DFT results

| formula | symmetry | case | functional | ²⁷Al CQ [MHz] | N↑ − N↓ in the atom's Voronoi cell [electrons] |
|---|---|---|---|---|---|
| wurtzite aluminum nitride | P6_3mc, no. 186 | Ca-on-Al substitution, charge 0, spin 1/2, about Cs symmetry, nucleus: Al with 4 N at 1.88 to 1.90 Å, 3.28 Å from the atom with the most spin, mean of 2 alike | DD-PBE0 on HSE06 geometries | 2.54 | -0.001 |
| α-alumina | R-3c, no. 167 | Ir-on-Al substitution, charge +1, spin 1/2, about C3 symmetry, nucleus: Al with 6 O at 1.84 to 1.99 Å, 3.57 Å from the atom with the most spin, mean of 3 alike | DD-PBE0 on HSE06 geometries | 2.80 | 0.001 |